Computed values

Task: estimate the hybrid DFT (HSE06) result for a Ba dopant on a Hf site paired with an O vacancy in monoclinic hafnia (charge +1, spin 1/2, on the O site with 3 Hf at a mean 2.08 Å, about C1 symmetry, nucleus: Ba with 8 O at 2.40 to 3.35 Å, part of the defect, 2.42 Å from the atom with the most spin) (remark: this charge is never the stable one; the isotropic part lacks core polarization).
Answer: principal ¹³⁷Ba hyperfine value (smallest in size) 64.3 MHz, principal ¹³⁷Ba hyperfine value (middle in size) 65.3 MHz and principal ¹³⁷Ba hyperfine value (largest in size) 190 MHz

Q: What does r2SCAN on HSE06 geometries give for substitutional Mg paired with a monovacancy in C (carbon) (space group Fd-3m, No. 227) (charge -1, spin 3/2, about C2h symmetry, nucleus: C with 4 C at 1.49 to 1.55 Å, 1.49 Å from the atom with the most spin, mean of 4 alike) (remark: the ground state is unsure)?
A: The N↑ − N↓ in the atom's Voronoi cell is -0.006 electrons.